First-principles data

4H-silicon carbide, complex of interstitial F and a Mg atom occupying a Si lattice site, minimum-energy configuration at every charge state; DD-r2SCAN (remark: not checked against measurements); lowest principal value of the elastic dipole (positive if it expands the crystal) (charge 0) 17.2 eV; middle principal value of the elastic dipole (positive if it expands the crystal) (charge 0) 21.1 eV; highest principal value of the elastic dipole (positive if it expands the crystal) (charge 0) 28.6 eV
low quartz (silica), complex of a N atom occupying an O lattice site and a Ga atom occupying a Si lattice site, minimum-energy configuration at every charge state; DFT-HSE06 (remark: the supercell may bias an open shell's anisotropy; not checked against measurements); lowest principal value of the elastic dipole (positive if it expands the crystal) (charge 0) -0.2 eV; middle principal value of the elastic dipole (positive if it expands the crystal) (charge 0) 2.2 eV; highest principal value of the elastic dipole (positive if it expands the crystal) (charge 0) 7.0 eV